First-principles data

Calculations on the fourth transition state in the aqueous cleavage of the Zn-O bond of Zn(OH)(H2O)2-OZn(OH)(H2O)2 (a cluster model of an oxide of In, Ga, Zn or Sn, such as IGZO or ITO) by two HF (3 further explicit waters, etchant at 1 mol/L, its parts already together, a path on which the metal first binds the new group; at this point: Zn-O breaks) with ωB97M-V/SMD//B3LYP-D4 yield an intrinsic atomic orbital charge on the central Zn of 1.57 e and an intrinsic atomic orbital charge on the leaving O of -0.82 e.